Simulation summary

ScZrTa3C5 (space group I4mm, no. 107); r2SCAN; shear modulus G 205 GPa; Young's modulus of elasticity 492 GPa
NiCrRhO4 (space group Imma, no. 74); r2SCAN+U; shear modulus G 64 GPa; Young's modulus of elasticity 172 GPa
Nb3Mn3Si2B (space group P-62m, no. 189); r2SCAN; shear modulus G 131 GPa; Young's modulus of elasticity 293 GPa
RbCo3Ru4O12 (space group Im-3); r2SCAN; shear modulus G 87 GPa; Young's modulus of elasticity 232 GPa
Ba2Sr4Pb2NF (space group Cmmm); r2SCAN+rVV10; shear modulus G 29 GPa; Young's modulus of elasticity 69 GPa
Mg2Fe2Tc2O9 (space group P-3c1, no. 165); r2SCAN; shear modulus G 88 GPa; Young's modulus of elasticity 229 GPa
In2Ga4O9 (space group P-3c1, no. 165); r2SCAN; shear modulus G 84 GPa; Young's modulus of elasticity 223 GPa
Li2MgCdHfO5 (space group Cm); r2SCAN; shear modulus G 70 GPa; Young's modulus of elasticity 178 GPa
KMn3O6 (space group Cmcm); r2SCAN+U+rVV10; shear modulus G 37 GPa; Young's modulus of elasticity 93 GPa
Mn2MoF7 (space group P2_1, no. 4); r2SCAN+U; shear modulus G 17 GPa; Young's modulus of elasticity 44 GPa
FeS (space group P-62m, no. 189); r2SCAN+rVV10; shear modulus G 30 GPa; Young's modulus of elasticity 81 GPa
HoOBr (space group R-3m, no. 166); r2SCAN+rVV10; shear modulus G 23 GPa; Young's modulus of elasticity 60 GPa